Calculated properties

compound  space group  case  method  remark  LTC at 300 K with a 20 nm boundary MFP [W/m·K]  LTC at 300 K with a 100 nm boundary MFP [W/m·K]  LTC at 300 K with a 1000 nm boundary MFP [W/m·K]
4H-SiC  P63mc  Er on Si's site, 4H polytype, quasi-cubic (k) Si site, charge -1, no free-carrier scattering, 1e20 defects/cm³, averaged over directions  r²SCAN + T-matrix and Boltzmann transport  this method missed its lab check on dopants that give free carriers; the defect's scattering is probably a little low  25.5  53.7  80.9